DFT results

crystal; symmetry; system; theory; result
In2B2PAs3; No. 8; +0.75% (010) biaxial strain; r²SCAN; "a 13.83 Å; b-axis lattice constant 3.739 Å; unit-cell edge length c 6.805 Å; mass per unit volume 5.288 g/cc; mean nearest-neighbour (NN) spacing 2.222 Å; d_min(In–first shell) 2.514 Å"
Ba4PTe2Br; No. 139; -; HSE06; "mass per unit volume 4.641 g/cc; mean nearest-neighbour (NN) spacing 3.304 Å; a 6.829 Å; unit-cell edge length c 14.05 Å; ⟨d⟩ from the P site to its 6 NNs 3.311 Å"